Simulation summary

MgZnGe$_{4}$O$_{10}$ (C2, No. 5)
functional: DFT-r2SCAN
energy of mixing from MgGe2O5 and ZnGe2O5 in the C2/c structure: 0.209 meV/atom